| Compound | Space group | System | Theory | Result |
|---|---|---|---|---|
| LiInSe2 | Pna2_1, orthorhombic | (010) face, d_slab = 4.2 Å | PET-OMAD-S (machine-learned potential) | surface energy 0.4 J/m² |
| Cd4SeTe3 | Pm | Al substituting for Cd (site 2 of 4), 1 in 16 | PBEsol | substitution energy 0.7 eV |